DFT results

| Compound | Space group | System | Functional | Remark | Result |
|---|---|---|---|---|---|
| (100) BaAl₂Ge₂ surface | I4/mmm, no. 139 | thickness t = 4.3 Å | LDA | doubtful | density of states within about 0.2 eV of the Fermi energy 0.708 states/eV per atom |
| (110) La₄CSe₃ surface | P2/c, no. 13 | thickness t = 10.7 Å | MS-PBEl | - | work function 2.23 eV |
| KFeMo2O8 | P-3m1 | (10-10) surface, 9.8 Å film | PBEsol | doubtful: two programs disagree under PBEsol | net magnetic moment μ 0.42 μB/atom |
| Hf₈C₅N₃ | R-3m, no. 166 | - | LDA | - | density of states within about 0.4 eV of the Fermi energy 0.208 states/eV per atom |
| Fe₂Co₂PtNi | P3m1, no. 156 | neutral platinum antisite on the nickel site (Pt_Ni), supercell of 36 atoms | r2SCAN | - | density of states within about 0.4 eV of the Fermi energy 0.570 states/eV per atom; spin polarization ratio near the Fermi energy -56.29 %; M_tot per cell 63.14 μB; largest atomic spin magnetic moment 3.116 μB |
| Zr₃RhCo₂Ga₃ | - | (10-10)-oriented slab, thickness: approx. 12 Å, indexing: ordered cell, substitution: Mn for outermost Co | HSE06 | doubtful: the result may owe much to the strain of another method's geometry | work function 3.79 eV |
| Ba₄Sr₃Ca₂ | C2/m, no. 12 | - | r2SCAN+SOC | - | mean atomic volume 56.3 Å³ per atom |
| (11-20) ScInAl surface | P-6m2, no. 187 | thickness t = 11.6 Å | r2SCAN | - | nearest-neighbor distance averaged over all atoms 2.846 angstrom; film thickness measured between the outermost atomic centers 9.836 angstrom; shortest nearest-neighbor distance 2.688 angstrom |